First-principles data

According to PBEsol, wurtzite AlN co-doped with B (12.5% of cation sites) and Gd (12.5% of cation sites) (unstressed, disorder represented by a single Al₃₆B₆Gd₆N₄₈ quasirandom cell) (remark: the same calculation in r2SCAN+rVV10 missed its lab check) has an electromechanical coupling kt² of 8.1 %.